Relaxed structures from a DFT study of a vacancy of Zr in ZrSiO4 (I41/amd)

They can include metastable forms and reference structures, such as a clean host or a free molecule. Learned potentials proposed many of the starting structures, and made any amorphous part.

A periodic cell (O120Si30Zr29, charge -1, net moment 1 μB), relaxed in HSE06:
179
Lattice="-9.9342 3.3114 -8.982 3.3114 9.9342 8.982 9.9342 -3.3114 -8.982" pbc="T T T"
O -0.029 0.558 -16.854
Si -0.008 1.682 -15.732
O -1.218 1.667 -14.626
O 1.206 1.658 -14.631
Zr -3.297 1.662 -14.211
O 3.347 -0.419 -13.749
O -0.021 3.765 -13.157
Zr -0.003 1.653 -12.746
O -4.532 1.689 -12.291
O -2.099 1.663 -12.309
O 2.091 1.668 -12.302
O 2.086 4.875 -11.692
Zr 6.653 -1.634 -11.243
Si -3.306 1.662 -11.223
Si 3.313 1.652 -11.246
Zr -0.004 4.961 -11.25
O -0.014 0.469 -10.798
O -6.631 2.835 -10.816
O -0.004 2.901 -10.804
O 3.403 6.868 -10.391
O 3.313 0.429 -10.176
O -3.272 2.894 -10.168
O 3.31 2.853 -10.146
Zr 3.326 4.964 -9.858
Si -0.012 1.686 -9.73
Si 6.63 1.657 -9.742
Zr -3.28 4.959 -9.719
O 5.406 -1.679 -9.301
O 7.818 -1.664 -9.331
O -5.386 4.936 -9.283
O -1.16 4.977 -9.317
O 5.353 4.989 -9.284
O 1.295 5.052 -9.264
O 1.218 1.671 -8.68
O 5.405 1.651 -8.687
O 2.398 8.136 -8.669
O -1.214 1.676 -8.643
O 1.095 8.248 -8.555
Zr 3.311 1.592 -8.299
Si 6.626 -1.677 -8.228
Zr -3.335 1.653 -8.222
Si -6.608 4.946 -8.206
Si 0.047 4.995 -8.218
O 3.327 -0.48 -7.868
O -3.282 3.758 -7.818
O -3.289 6.176 -7.811
O 3.318 3.744 -7.714
O 6.644 -0.451 -7.161
O 6.564 3.729 -7.157
O 0.053 3.76 -7.164
O -6.619 6.177 -7.163
O -6.606 3.749 -7.129
O 6.667 6.15 -7.13
O -0.034 6.196 -7.127
Zr 6.642 1.643 -6.753
Zr -0.029 1.648 -6.744
Si -3.303 4.961 -6.732
Zr 0.005 8.278 -6.599
O 2.086 1.492 -6.407
O 4.538 1.495 -6.409
O -4.548 1.653 -6.342
O -2.103 1.656 -6.302
O 8.705 1.705 -6.304
O -4.543 8.261 -6.316
O -2.123 8.278 -6.318
Si 3.316 4.271 -6.212
O 4.608 8.249 -6.094
O 1.913 8.274 -6.053
O -2.092 4.947 -5.652
O 8.738 4.939 -5.655
O -4.519 4.978 -5.663
O 2.069 5.116 -5.659
O 4.557 5.117 -5.65
Si 3.312 1.571 -5.367
Si -3.352 1.655 -5.256
Si 9.932 1.672 -5.247
Zr -6.633 4.93 -5.244
Zr -0.007 4.973 -5.221
Zr 6.644 4.995 -5.23
Si -3.327 8.27 -5.24
Si 3.279 8.307 -5.243
O 0.042 2.871 -4.862
O 3.315 3.145 -4.88
O -6.642 7.039 -4.867
O 0.019 0.445 -4.812
O 6.615 0.447 -4.814
O 6.572 2.876 -4.826
O 6.679 7.029 -4.767
O -0.109 7.049 -4.739
O -0.106 9.517 -4.744
O -3.343 2.872 -4.173
O 9.943 2.873 -4.151
O -3.291 7.06 -4.163
O -3.323 9.494 -4.172
O 3.336 0.583 -4.115
O 3.288 7.123 -4.067
O 3.298 9.521 -4.121
Zr 9.98 4.974 -3.771
Si -6.625 8.237 -3.783
Si 0.038 1.676 -3.741
Si 6.596 1.669 -3.742
Zr -3.309 4.962 -3.749
Zr 3.315 5.156 -3.655
Si -0.033 8.285 -3.693
Si 6.638 8.274 -3.739
O -1.211 4.918 -3.313
O 7.864 4.937 -3.303
O -5.4 4.986 -3.324
O 1.225 4.964 -3.3
O 5.41 4.966 -3.298
O 1.321 1.785 -2.754
O -1.208 1.724 -2.71
O 5.375 1.695 -2.667
O 7.824 1.673 -2.671
O -5.397 8.147 -2.723
O 5.418 8.268 -2.653
O -1.237 8.285 -2.609
O 1.198 8.281 -2.64
O 7.849 8.268 -2.644
Si -0.001 4.929 -2.224
Si 6.639 4.948 -2.241
Zr -3.315 8.276 -2.243
Zr 3.311 8.338 -2.229
Zr 3.3 1.569 -2.133
O 3.335 3.741 -1.902
O -3.3 10.357 -1.858
O 9.959 3.745 -1.824
O -3.312 3.755 -1.836
O -3.3 6.184 -1.83
O 3.321 6.187 -1.778
O 9.964 6.188 -1.838
O 6.642 3.736 -1.161
O -0.007 6.174 -1.177
O 6.632 6.162 -1.161
O 0.029 10.372 -1.178
O 0.008 3.73 -1.139
Si 3.323 4.917 -0.758
Si 9.839 4.974 -0.805
Zr 6.635 8.249 -0.768
Zr -0.002 1.532 -0.693
Zr -0.013 8.276 -0.732
Si -3.292 11.545 -0.731
O 2.133 1.649 -0.324
O -2.135 8.258 -0.316
O 2.096 8.282 -0.324
O 4.529 8.293 -0.327
O -1.99 11.59 0.231
O 2.111 4.929 0.315
O 4.54 4.912 0.312
O -2.101 4.969 0.329
O 8.709 4.981 0.32
O -4.424 11.524 0.375
Zr 0.004 4.952 0.734
Zr 6.621 4.953 0.76
Si -3.349 8.269 0.763
Si 3.313 8.275 0.75
O 6.619 7.038 1.177
O 0.005 7.064 1.158
O 0.003 9.486 1.166
O 0.002 2.981 1.259
O 3.331 7.052 1.817
O 9.928 7.053 1.848
O 3.297 9.49 1.826
Zr 3.3 4.951 2.236
Si 0.007 8.271 2.239
Si 6.635 8.27 2.229
Zr -3.466 11.568 2.198
O 1.221 5.012 2.671
O 1.227 8.276 3.312
O 5.424 8.316 3.304
O 7.837 8.31 3.323
Zr 3.326 8.277 3.754
O 3.324 6.161 4.154
O -0.007 10.374 4.81
Zr 6.623 8.264 5.233
O 2.119 8.235 5.637
O 4.559 8.238 5.594
Si 3.363 8.248 6.735
O 3.409 9.639 7.5

A periodic cell (O120Si30Zr29, net moment 2 μB), relaxed in HSE06:
179
Lattice="-9.9342 3.3114 -8.982 3.3114 9.9342 8.982 9.9342 -3.3114 -8.982" pbc="T T T"
O 0.044 0.474 -16.793
Si 0.015 1.673 -15.711
O -1.212 1.677 -14.645
O 1.223 1.652 -14.623
Zr -3.303 1.649 -14.231
O 3.447 -0.409 -13.76
O -0.021 3.744 -13.152
Zr -0.005 1.646 -12.736
O -4.514 1.63 -12.323
O 2.097 1.646 -12.295
O -2.09 1.658 -12.313
O 2.087 4.898 -11.7
Zr 6.635 -1.662 -11.214
Si -3.304 1.649 -11.236
Si 3.31 1.657 -11.216
Zr -0.011 4.975 -11.231
O -6.589 2.881 -10.851
O 0.007 0.437 -10.829
O 0.001 2.867 -10.817
O 3.317 6.941 -10.275
O -3.305 2.867 -10.162
O 3.324 0.446 -10.134
O 3.3 2.861 -10.112
Zr 3.303 4.985 -9.853
Si 0.01 1.652 -9.744
Si 6.614 1.669 -9.73
Zr -3.308 4.966 -9.734
O 5.399 5.014 -9.351
O 7.852 -1.661 -9.291
O 5.415 -1.649 -9.3
O -5.398 4.958 -9.317
O -1.218 4.951 -9.315
O 1.207 4.998 -9.346
O -1.2 1.646 -8.66
O 1.23 1.657 -8.667
O 5.39 1.69 -8.658
O 1.084 8.3 -8.563
Si 6.629 -1.649 -8.223
Zr -3.288 1.652 -8.236
Zr 3.311 1.657 -8.232
Si -6.609 4.97 -8.237
Si 0.008 4.955 -8.246
O 3.299 4.214 -7.86
O 3.317 -0.404 -7.809
O -3.308 3.746 -7.815
O -3.318 6.177 -7.812
O 6.621 -0.423 -7.157
O 0.022 3.736 -7.172
O -6.582 3.764 -7.153
O 6.591 3.783 -7.162
O -6.621 6.185 -7.167
O 6.595 6.214 -7.183
O 2.924 6.74 -7.201
O -0.027 6.149 -7.148
Zr -0.013 8.253 -6.827
Zr 0.002 1.661 -6.736
Zr 6.625 1.677 -6.738
Si -3.314 4.962 -6.738
Si 3.218 5.188 -6.59
O -4.497 1.653 -6.331
O -2.077 1.654 -6.31
O 2.113 1.738 -6.342
O 4.514 1.731 -6.348
O 8.709 1.681 -6.31
O 2.281 7.675 -6.309
O -4.527 8.279 -6.311
O -2.092 8.283 -6.339
O 4.769 8.345 -6.074
O -2.104 4.948 -5.656
O -4.523 4.975 -5.654
O 8.71 4.977 -5.66
O 4.5 5.076 -5.614
O 2.055 4.907 -5.521
Si -3.297 8.275 -5.251
Si -3.299 1.656 -5.236
Si 3.317 1.694 -5.246
Si 9.927 1.659 -5.234
Zr -6.607 4.955 -5.237
Zr -0.031 4.959 -5.207
Zr 6.612 4.989 -5.231
Si 3.477 8.194 -5.203
O -6.625 7.049 -4.858
O 0.12 9.455 -4.867
O 0.033 0.439 -4.817
O 6.61 0.449 -4.831
O -0.017 2.864 -4.813
O 6.614 2.882 -4.826
O -0.008 7.035 -4.813
O 6.71 7.054 -4.783
O 3.311 0.451 -4.205
O -3.307 2.869 -4.154
O 9.935 2.871 -4.155
O -3.281 7.06 -4.173
O -3.299 9.494 -4.179
O 3.18 9.457 -4.232
O 3.345 2.879 -4.141
O 3.415 7.04 -4.062
Si 6.62 1.662 -3.751
Si -6.622 8.254 -3.781
Si 0.029 8.263 -3.759
Si 0.013 1.65 -3.734
Zr -3.317 4.967 -3.738
Zr 3.304 4.955 -3.667
Zr 9.935 4.971 -3.726
Si 6.664 8.291 -3.735
O 5.41 4.95 -3.316
O -5.403 5.006 -3.3
O -1.231 4.951 -3.307
O 1.202 4.96 -3.26
O 7.839 4.953 -3.312
O -1.206 1.641 -2.66
O 1.241 1.697 -2.678
O 5.409 1.653 -2.67
O 7.835 1.662 -2.673
O -5.394 8.213 -2.723
O 1.221 8.237 -2.651
O -1.199 8.308 -2.688
O 5.422 8.325 -2.682
O 7.854 8.269 -2.627
Zr 3.32 1.66 -2.252
Zr -3.293 8.286 -2.264
Si -0.026 4.951 -2.213
Si 6.621 4.959 -2.239
Zr 3.311 8.27 -2.232
O -3.298 10.385 -1.854
O 3.316 3.749 -1.796
O -3.317 3.754 -1.812
O 9.924 3.76 -1.827
O -3.304 6.192 -1.826
O 3.304 6.181 -1.78
O 9.922 6.183 -1.823
O 6.598 3.744 -1.165
O 6.591 6.185 -1.175
O 0.024 10.369 -1.176
O -0.032 3.74 -1.136
O -0.039 6.179 -1.149
Zr 6.631 8.275 -0.756
Si -3.275 11.607 -0.787
Zr 0.019 1.616 -0.718
Si 3.295 4.962 -0.719
Si 9.909 4.971 -0.729
Zr -0.001 8.277 -0.749
O 2.113 1.666 -0.333
O -2.103 8.287 -0.336
O 2.098 8.285 -0.322
O 4.53 8.29 -0.33
O -2.117 4.983 0.343
O 2.076 4.964 0.345
O 8.627 4.958 0.29
O -2.052 11.583 0.278
O -4.474 11.661 0.308
O 4.509 4.964 0.351
Si -3.337 8.302 0.729
Zr -0.017 4.978 0.758
Zr 6.597 4.967 0.751
Si 3.316 8.284 0.752
O 0.008 2.91 1.205
O -0.003 7.072 1.174
O 6.617 7.087 1.155
O 0.005 9.497 1.168
O 3.312 7.068 1.826
O 9.915 7.08 1.844
O 3.324 9.502 1.826
Zr 3.302 4.965 2.243
Si 6.625 8.295 2.236
Zr -3.294 11.613 2.247
Si -0.004 8.286 2.252
O 1.209 4.974 2.675
O 1.214 8.285 3.328
O 5.409 8.289 3.307
O 7.84 8.284 3.312
Zr 3.311 8.279 3.749
O 3.304 6.176 4.153
O 0.01 10.376 4.825
Zr 6.621 8.282 5.208
O 4.539 8.24 5.637
O 2.108 8.279 5.666
Si 3.335 8.233 6.755
O 3.392 9.568 7.655

A periodic cell (O120Si30Zr29, charge -2), relaxed in HSE06:
179
Lattice="-9.9342 3.3114 -8.982 3.3114 9.9342 8.982 9.9342 -3.3114 -8.982" pbc="T T T"
O -0.025 0.543 -16.814
Si 0.004 1.686 -15.72
O 1.212 1.648 -14.61
O -1.215 1.692 -14.627
Zr -3.297 1.649 -14.227
O 3.441 -0.395 -13.743
O -0.021 3.755 -13.151
Zr -0.003 1.65 -12.751
O -4.504 1.627 -12.322
O -2.084 1.655 -12.319
O 2.094 1.654 -12.286
O 2.089 4.891 -11.706
Zr 6.644 -1.653 -11.223
Si -3.293 1.646 -11.236
Si 3.31 1.668 -11.213
Zr -0.008 4.98 -11.233
O 0.01 0.437 -10.827
O -6.597 2.863 -10.847
O -0.001 2.871 -10.816
O 3.311 6.935 -10.285
O -3.264 2.874 -10.178
O 3.32 0.45 -10.136
O 3.302 2.866 -10.106
Zr 3.309 5.023 -9.858
Si 0.014 1.654 -9.745
Si 6.61 1.672 -9.732
Zr -3.314 4.96 -9.736
O 5.388 -1.649 -9.287
O 7.808 -1.626 -9.32
O -5.392 4.958 -9.31
O -1.218 4.958 -9.316
O 1.205 5.001 -9.348
O 5.41 5.02 -9.346
O -1.189 1.645 -8.656
O 1.236 1.661 -8.67
O 5.385 1.685 -8.662
O 1.074 8.295 -8.559
Si 6.616 -1.644 -8.227
Zr -3.293 1.651 -8.238
Zr 3.31 1.663 -8.234
Si -6.614 4.97 -8.239
Si 0.008 4.958 -8.247
O 3.301 4.226 -7.859
O 3.311 -0.401 -7.805
O -3.299 3.755 -7.818
O -3.314 6.183 -7.81
O 6.615 -0.421 -7.155
O 0.023 3.736 -7.177
O 6.586 3.755 -7.174
O -6.631 6.195 -7.176
O 2.916 6.741 -7.196
O -6.575 3.78 -7.142
O -0.033 6.147 -7.144
O 6.651 6.163 -7.147
Zr -0.002 8.255 -6.837
Zr -0.007 1.659 -6.728
Zr 6.628 1.677 -6.734
Si -3.315 4.966 -6.738
Si 3.219 5.193 -6.586
O -4.509 1.652 -6.354
O -2.082 1.661 -6.302
O 2.113 1.739 -6.341
O 4.512 1.728 -6.349
O 8.702 1.705 -6.297
O 2.275 7.677 -6.301
O -4.521 8.276 -6.312
O -2.087 8.285 -6.34
O 4.781 8.316 -6.032
O -2.104 4.948 -5.657
O -4.523 4.989 -5.655
O 8.725 4.953 -5.654
O 4.501 5.081 -5.61
O 2.056 4.905 -5.519
Si -3.292 8.275 -5.252
Si -3.326 1.659 -5.249
Si 3.317 1.693 -5.244
Si 9.928 1.67 -5.234
Zr -6.621 4.938 -5.243
Zr -0.031 4.952 -5.204
Zr 6.627 5.002 -5.232
Si 3.477 8.19 -5.197
O -6.625 7.043 -4.861
O 0.128 9.449 -4.869
O 0.021 0.443 -4.816
O 6.608 0.451 -4.825
O -0.009 2.864 -4.831
O 6.602 2.883 -4.823
O -0.008 7.028 -4.807
O 6.726 7.033 -4.762
O 3.315 0.448 -4.206
O -3.342 2.878 -4.171
O -3.272 7.061 -4.175
O -3.296 9.494 -4.182
O 3.174 9.451 -4.223
O 3.354 2.88 -4.145
O 9.935 2.874 -4.145
O 3.392 7.034 -4.054
Si -6.617 8.246 -3.782
Si 0.033 8.259 -3.76
Si 0.001 1.659 -3.727
Si 6.613 1.666 -3.747
Zr 3.305 4.949 -3.663
Zr -3.324 4.966 -3.74
Zr 9.952 4.975 -3.729
Si 6.664 8.287 -3.748
O -1.232 4.935 -3.306
O 1.2 4.944 -3.258
O 5.409 4.949 -3.309
O 7.845 4.941 -3.306
O -5.404 5.02 -3.297
O 5.405 1.649 -2.665
O -1.247 1.701 -2.706
O 1.252 1.709 -2.709
O 7.834 1.673 -2.676
O -5.387 8.202 -2.727
O 1.224 8.231 -2.651
O -1.197 8.31 -2.692
O 5.419 8.318 -2.686
O 7.847 8.274 -2.624
Zr -3.292 8.298 -2.262
Zr 3.291 1.639 -2.244
Si -0.028 4.925 -2.204
Si 6.624 4.957 -2.24
Zr 3.314 8.27 -2.232
O -3.278 10.379 -1.862
O 3.32 3.747 -1.795
O -3.34 3.767 -1.823
O 9.927 3.761 -1.823
O -3.301 6.199 -1.824
O 3.307 6.179 -1.776
O 9.925 6.185 -1.827
O 6.598 3.744 -1.162
O -0.039 6.177 -1.165
O 6.591 6.184 -1.175
O 0.057 10.357 -1.189
O -0.03 3.73 -1.118
Zr 6.632 8.277 -0.764
Si -3.264 11.588 -0.755
Zr -0.004 1.504 -0.669
Si 3.299 4.958 -0.717
Si 9.911 4.975 -0.731
Zr 0.003 8.269 -0.749
O 2.121 1.656 -0.343
O -2.096 8.279 -0.338
O 2.104 8.28 -0.32
O 4.532 8.291 -0.329
O -1.959 11.594 0.22
O -2.124 4.98 0.342
O 2.084 4.975 0.348
O 4.515 4.963 0.35
O 8.623 4.966 0.284
O -4.375 11.58 0.373
Si -3.326 8.287 0.733
Zr -0.015 4.956 0.751
Zr 6.599 4.97 0.752
Si 3.321 8.284 0.757
O -0.001 7.07 1.165
O 6.61 7.088 1.161
O 0.013 9.49 1.165
O 0.017 2.983 1.274
O 3.322 7.068 1.828
O 9.915 7.085 1.843
O 3.328 9.505 1.825
Zr 3.298 4.963 2.249
Si 0.002 8.279 2.247
Si 6.624 8.298 2.242
Zr -3.34 11.598 2.153
O 1.218 5.011 2.69
O 1.223 8.285 3.317
O 5.408 8.292 3.313
O 7.841 8.285 3.315
Zr 3.313 8.277 3.771
O 3.323 6.165 4.149
O -0.008 10.378 4.812
Zr 6.612 8.282 5.234
O 2.103 8.239 5.64
O 4.532 8.234 5.639
Si 3.318 8.255 6.768
O 3.313 9.606 7.587

A periodic cell (O120Si30Zr29, charge -3, net moment 1 μB), relaxed in HSE06:
179
Lattice="-9.9342 3.3114 -8.982 3.3114 9.9342 8.982 9.9342 -3.3114 -8.982" pbc="T T T"
O 0.002 0.565 -16.827
Si -0.001 1.691 -15.715
O -1.213 1.667 -14.613
O 1.212 1.669 -14.611
Zr -3.305 1.64 -14.21
O 3.366 -0.406 -13.753
O -0.015 3.764 -13.146
Zr 0.001 1.646 -12.727
O -4.522 1.679 -12.289
O -2.087 1.666 -12.298
O 2.096 1.668 -12.289
O 2.088 4.896 -11.682
Zr 6.638 -1.655 -11.227
Si -3.3 1.662 -11.221
Si 3.314 1.672 -11.22
Zr 0.005 4.984 -11.236
O -0.001 0.452 -10.788
O -6.622 2.87 -10.827
O 0.004 2.888 -10.793
O 3.318 6.92 -10.361
O -3.262 2.887 -10.159
O 3.314 0.448 -10.15
O 3.312 2.878 -10.137
Zr 3.316 5.037 -9.792
Si 0.001 1.671 -9.72
Si 6.618 1.666 -9.727
Zr -3.31 4.969 -9.73
O 5.393 -1.652 -9.294
O 7.811 -1.626 -9.322
O -5.392 4.961 -9.304
O -1.198 4.98 -9.316
O 1.245 5.001 -9.279
O 5.384 5 -9.28
O 5.401 1.663 -8.653
O -1.207 1.664 -8.638
O 1.221 1.663 -8.649
O 1.1 8.266 -8.604
Si 6.619 -1.643 -8.227
Zr -3.321 1.658 -8.223
Zr 3.31 1.658 -8.239
Si -6.617 4.973 -8.235
Si 0.007 4.975 -8.226
O 3.314 -0.428 -7.811
O 3.312 3.739 -7.792
O -3.297 3.761 -7.811
O -3.309 6.181 -7.811
O 3.305 6.213 -7.735
O 6.626 -0.419 -7.157
O 0.004 3.745 -7.167
O 6.614 3.745 -7.161
O -6.625 6.197 -7.168
O -6.603 3.779 -7.141
O -0.024 6.162 -7.127
O 6.654 6.162 -7.128
Zr 0.135 8.289 -6.795
Zr -0.011 1.663 -6.72
Zr 6.629 1.662 -6.728
Si 3.311 4.891 -6.68
Si -3.314 4.971 -6.733
O -4.545 1.661 -6.344
O -2.104 1.663 -6.297
O 2.097 1.665 -6.312
O 4.528 1.661 -6.315
O 8.709 1.709 -6.296
O -4.516 8.276 -6.298
O -2.074 8.284 -6.341
O 1.971 8.256 -6.069
O 4.653 8.257 -6.072
O -4.526 4.989 -5.656
O 4.541 4.97 -5.655
O 8.732 4.95 -5.653
O -2.104 4.951 -5.65
O 2.084 4.959 -5.647
Si -3.352 1.664 -5.251
Si -3.269 8.277 -5.253
Si 3.314 1.667 -5.236
Si 9.935 1.671 -5.237
Zr -6.631 4.947 -5.239
Zr -0.024 4.984 -5.221
Zr 6.651 4.992 -5.224
Si 3.313 8.275 -5.23
O 6.626 0.447 -4.816
O 0.002 0.453 -4.816
O -0.004 2.878 -4.835
O 6.613 2.88 -4.812
O -0.063 7.025 -4.758
O 6.688 7.033 -4.764
O -6.622 7.052 -4.844
O -0.049 9.524 -4.768
O 3.314 0.45 -4.168
O -3.354 2.881 -4.17
O 3.333 2.892 -4.172
O 9.942 2.878 -4.151
O -3.268 7.063 -4.166
O -3.289 9.491 -4.169
O 3.312 7.056 -4.105
O 3.313 9.495 -4.112
Si -6.615 8.254 -3.757
Si -0.004 1.673 -3.732
Si 6.619 1.662 -3.739
Zr -3.318 4.968 -3.737
Zr 3.309 4.993 -3.701
Zr 9.959 4.978 -3.73
Si -0.008 8.277 -3.742
Si 6.639 8.283 -3.742
O -1.226 4.928 -3.301
O 1.212 4.945 -3.302
O 7.841 4.947 -3.305
O -5.403 4.998 -3.311
O 5.404 4.968 -3.321
O -1.253 1.712 -2.711
O 1.247 1.716 -2.711
O 5.406 1.65 -2.663
O 7.84 1.671 -2.667
O -5.384 8.203 -2.703
O 1.208 8.273 -2.656
O 5.417 8.289 -2.661
O -1.215 8.286 -2.641
O 7.841 8.284 -2.639
Zr -3.302 8.295 -2.255
Zr 3.314 8.291 -2.252
Zr 3.289 1.652 -2.245
Si -0.006 4.927 -2.221
Si 6.616 4.965 -2.239
O -3.333 3.766 -1.824
O 3.328 3.763 -1.816
O 9.936 3.756 -1.841
O -3.311 6.197 -1.816
O 3.315 6.188 -1.798
O 9.934 6.182 -1.843
O -3.298 10.377 -1.849
O 6.583 3.742 -1.176
O -0.007 6.178 -1.179
O 6.583 6.191 -1.18
O 0.039 10.369 -1.178
O -0.001 3.734 -1.131
Zr 0.002 8.276 -0.752
Zr 6.626 8.277 -0.756
Zr -0.002 1.509 -0.675
Si 3.317 4.969 -0.729
Si 9.911 4.97 -0.739
Si -3.282 11.59 -0.744
O 2.123 1.68 -0.346
O -2.108 8.282 -0.327
O 2.097 8.28 -0.319
O 4.529 8.293 -0.322
O 8.607 4.976 0.228
O -1.979 11.601 0.225
O -2.106 4.981 0.334
O 2.101 4.98 0.34
O 4.528 4.969 0.346
O -4.406 11.566 0.373
Zr -0.001 4.958 0.744
Zr 6.638 4.973 0.762
Si -3.315 8.283 0.758
Si 3.315 8.286 0.755
O -0.003 7.07 1.161
O 6.616 7.077 1.169
O 0.003 9.492 1.169
O -0.002 2.995 1.284
O 3.322 7.069 1.83
O 9.916 7.095 1.847
O 3.313 9.504 1.828
Si 0.005 8.278 2.244
Si 6.627 8.289 2.246
Zr -3.442 11.597 2.185
Zr 3.318 4.968 2.253
O 1.227 5.013 2.687
O 1.224 8.283 3.311
O 5.409 8.287 3.314
O 7.836 8.298 3.328
Zr 3.317 8.283 3.766
O 3.324 6.17 4.165
O -0.024 10.38 4.809
Zr 6.613 8.284 5.245
O 2.102 8.263 5.625
O 4.532 8.262 5.624
Si 3.318 8.265 6.751
O 3.314 9.61 7.582

A periodic cell (O120Si30Zr29, charge -4), relaxed in HSE06:
179
Lattice="-9.9342 3.3114 -8.982 3.3114 9.9342 8.982 9.9342 -3.3114 -8.982" pbc="T T T"
O 0.004 0.563 -16.832
Si 0.001 1.686 -15.717
O -1.213 1.658 -14.618
O 1.214 1.665 -14.613
Zr -3.306 1.632 -14.215
O 3.37 -0.4 -13.748
O -0.021 3.755 -13.156
Zr 0.003 1.641 -12.726
O -4.523 1.675 -12.294
O -2.09 1.656 -12.305
O 2.098 1.683 -12.286
O 2.068 4.909 -11.696
Zr 6.634 -1.662 -11.236
Si -3.301 1.656 -11.227
Si 3.316 1.699 -11.209
Zr 0.022 4.972 -11.235
O -0.002 0.438 -10.79
O -6.619 2.867 -10.832
O -0.017 2.868 -10.806
O 3.314 6.934 -10.395
O 3.316 0.45 -10.166
O -3.265 2.881 -10.164
O 3.312 2.892 -10.117
Si -0.005 1.658 -9.724
Si 6.622 1.655 -9.732
Zr -3.312 4.966 -9.736
Zr 3.313 5.109 -9.66
O 5.393 -1.659 -9.299
O 7.81 -1.634 -9.327
O 1.189 4.943 -9.328
O 5.434 4.943 -9.327
O -5.395 4.957 -9.306
O -1.229 4.975 -9.306
O 1.211 1.648 -8.65
O 5.411 1.648 -8.655
O -1.214 1.657 -8.643
O 1.091 8.283 -8.618
Si 6.618 -1.652 -8.232
Zr -3.323 1.653 -8.227
Zr 3.309 1.665 -8.241
Si -6.618 4.97 -8.236
Si -0.006 4.962 -8.236
O 3.306 6.057 -7.85
O 3.313 -0.444 -7.824
O -3.306 3.754 -7.813
O -3.319 6.177 -7.813
O 3.312 3.629 -7.7
O 6.632 -0.429 -7.161
O 0.001 3.737 -7.169
O 6.613 3.738 -7.161
O -6.625 6.195 -7.168
O -6.601 3.778 -7.141
O -0.022 6.154 -7.141
O 6.645 6.155 -7.14
Zr 0.144 8.276 -6.808
Zr -0.007 1.656 -6.724
Zr 6.622 1.655 -6.731
Si 3.309 4.934 -6.735
Si -3.312 4.966 -6.735
O -4.55 1.656 -6.35
O -2.074 8.276 -6.35
O 2.086 1.612 -6.3
O 4.537 1.607 -6.303
O -2.107 1.66 -6.302
O 8.707 1.702 -6.303
O -4.517 8.272 -6.302
O 1.968 8.275 -6.073
O 4.654 8.28 -6.072
O -2.099 4.945 -5.657
O 8.721 4.95 -5.662
O -4.524 4.986 -5.657
O 2.097 4.955 -5.631
O 4.523 4.962 -5.636
Si -3.357 1.66 -5.258
Si -3.267 8.272 -5.258
Si 3.313 1.643 -5.241
Si 9.932 1.666 -5.241
Zr -6.628 4.954 -5.232
Zr 0.004 4.978 -5.232
Zr 6.617 4.988 -5.233
Si 3.311 8.277 -5.238
O -0.011 0.448 -4.82
O 6.636 0.438 -4.816
O 0 2.872 -4.841
O 6.609 2.872 -4.816
O -0.06 7.02 -4.766
O 6.679 7.035 -4.771
O -6.623 7.06 -4.841
O -0.058 9.52 -4.771
O 3.312 0.432 -4.162
O -3.36 2.877 -4.177
O 3.331 2.865 -4.174
O 9.932 2.876 -4.162
O -3.264 7.055 -4.177
O -3.284 9.49 -4.181
O 3.311 7.06 -4.114
O 3.311 9.494 -4.114
Si -0.007 1.669 -3.738
Si 6.622 1.655 -3.743
Zr -3.312 4.966 -3.743
Zr 3.308 4.979 -3.744
Zr 9.947 4.969 -3.741
Si -6.617 8.263 -3.738
Si -0.015 8.271 -3.748
Si 6.636 8.283 -3.748
O -1.223 4.918 -3.309
O 1.212 4.938 -3.304
O 7.833 4.946 -3.312
O -5.401 5.013 -3.308
O 5.4 4.965 -3.323
O 5.405 1.641 -2.669
O -1.258 1.714 -2.72
O 1.242 1.711 -2.714
O 7.839 1.668 -2.669
O -5.366 8.217 -2.719
O 1.206 8.268 -2.665
O 5.416 8.287 -2.665
O -1.218 8.277 -2.645
O 7.839 8.277 -2.645
Zr 3.288 1.649 -2.253
Zr -3.324 8.282 -2.254
Zr 3.311 8.277 -2.262
Si -0.006 4.921 -2.227
Si 6.611 4.964 -2.245
O 9.923 6.18 -1.854
O -3.301 10.374 -1.854
O -3.332 3.754 -1.828
O 3.327 3.753 -1.824
O 9.93 3.754 -1.85
O -3.292 6.178 -1.828
O 3.313 6.182 -1.808
O 6.575 3.739 -1.182
O -0.005 6.17 -1.184
O 6.58 6.191 -1.185
O 0.042 10.364 -1.185
O -0.002 3.728 -1.135
Si 9.902 4.967 -0.751
Zr -0.002 8.271 -0.761
Zr 6.624 8.283 -0.761
Si -3.28 11.587 -0.751
Zr -0.002 1.51 -0.678
Si 3.315 4.962 -0.742
O 2.121 1.677 -0.346
O -2.083 8.279 -0.317
O 2.094 8.27 -0.326
O 4.527 8.284 -0.326
O 8.597 4.965 0.215
O -1.975 11.589 0.215
O -2.101 4.972 0.327
O 2.1 4.973 0.332
O 4.524 4.964 0.339
O -4.403 11.584 0.365
Zr 0.001 4.955 0.741
Si -3.308 8.272 0.75
Si 3.311 8.277 0.748
Zr 6.633 4.967 0.755
O -0.003 7.064 1.158
O 6.615 7.066 1.165
O 0.006 9.489 1.165
O -0.001 2.991 1.282
O 3.318 7.061 1.823
O 9.911 7.088 1.842
O 3.304 9.494 1.823
Si -0.004 8.273 2.238
Si 6.626 8.281 2.238
Zr -3.456 11.59 2.174
Zr 3.317 4.964 2.258
O 1.224 5.008 2.682
O 1.216 8.276 3.304
O 5.406 8.279 3.304
O 7.835 8.294 3.32
Zr 3.311 8.277 3.758
O 3.321 6.172 4.162
O -0.029 10.376 4.801
Zr 6.609 8.274 5.241
O 2.094 8.277 5.61
O 4.528 8.277 5.61
Si 3.311 8.277 6.734
O 3.307 9.62 7.569
